Simulation summary

At the MACE-MPA-0 (machine-learned potential) level, rhombohedral MgZn4S4Se in R3m shows an E_form of -0.9 eV atom⁻¹.
According to PBE, TiCrSb in P-62m has an E_form of -0.1 eV atom⁻¹.
According to SCAN, tetragonal Ba2SbNbO6 in P4/mmm (remark: doubtful: it includes the strain energy of another functional's geometry) has an E_form of -2.7 eV atom⁻¹.
At the SevenNet-0 (machine-learned potential) level, orthorhombic Pb2HfTiO6 in Pmm2 shows an E_form of -2.5 eV atom⁻¹.